DFT results

We ran ωB97M-V//ωB97X-D3(BJ) on the Cl⁻ + VCl⁺ ion-pair channel of gas-phase VCl$_2$ under electron impact (remark: not checked against measurements) and found that its thermochemical threshold at 0 K is 8.55 eV.
We ran ωB97M-V//ωB97X-D3(BJ) on the gas-phase dissociative electron attachment e⁻ + TiCl2(NMe2)2 → TiCl2(NMe2)⁻ + NMe2 (remark: not checked against measurements) and found that its thermochemical threshold at 0 K is 1.72 eV.
We ran CCSD(T)//ωB97X-D3(BJ) on the gas-phase ion-pair process e⁻ + Ge(NH$_2$)$_3$ → Ge(NH$_2$)$_2$⁺ + NH$_2$⁻ + e⁻ (remark: not checked against measurements) and found that its thermochemical threshold at 0 K is 9.45 eV.
When the gas-phase ion-pair formation e⁻ + TaS2 → TaS⁺ + S⁻ + e⁻ is calculated with CCSD(T)//ωB97X-D3(BJ) (remark: not checked against measurements; a ground state's spin is unsure), the thermochemical threshold at 0 K is 10.69 eV.